Within HSE06, Ba₄Se₃ (R3̄m, no. 166) is found to have a D(E) averaged from about 0.2 eV below to about 0.2 eV above EF of 0.393 states/eV per atom, a Voigt–Reuss–Hill shear modulus of 12.03 GPa, a Young's modulus (Voigt–Reuss–Hill average) of 31.40 GPa, a νH of 0.305, a longitudinal wave velocity of the polycrystalline aggregate of 3.100 km/s and an aggregate shear-wave velocity VS of 1.643 km/s. Within HSE06, Rh₅TlAl₄ (P4/mmm, no. 123) (under +1.2% shear between [100] and [001]) is found to have a D(E) averaged from about 0.2 eV below to about 0.2 eV above EF of 0.210 states/eV per atom, an elastic strain energy of 0.326 meV atom⁻¹ and a tangential stress of 0.639 GPa.